Calculated properties

| crystal | symmetry | theory | result |
|---|---|---|---|
| Ca2Pt6Ge3 | P-62m | r2SCAN meta-GGA | width of hyperbolic range 0.00 eV; mean interband ε2 from 800 to 2500 nm 33 |
| monoclinic Nb2RaO6 | P21/c, #14 | r2SCAN with spin–orbit coupling | valence spin splitting 0.00 meV; valence spin splitting coefficient α 0.00 eV Å; conduction spin splitting 0.00 meV; conduction spin splitting coefficient α 0.00 eV Å |
| orthorhombic In4NiBa | Cmcm, #63 | r2SCAN meta-GGA | states at the Fermi level per eV per atom of its element (Ba 5d) 0.38; states at the Fermi level per eV per atom of its element (Ni 3d) 0.39; states at the Fermi level per eV per atom of its element (In 5s) 0.057; states at the Fermi level per eV per atom of its element (In 5p) 0.28 |
| Tl2OsCl6 | I4/mmm | r2SCAN+rVV10 | Neel temperature 51 K; mean field temperature 71 K; Curie Weiss temperature -108 K; magnon bandwidth 23 meV; fastest magnon speed 16 km/s; slowest magnon speed 9.4 km/s |